Q: What does HSE06-D3//r2SCAN+rVV10 give for EtSH adsorbed on Si(100)-(2×1), with one H on each dimer atom (coverage 0.85 per nm², intact) (remark: not checked against measurements)?
A: The adsorption energy, defined as E(adsorbate/surface) − E(surface) − E(free adsorbate) is -0.38 eV.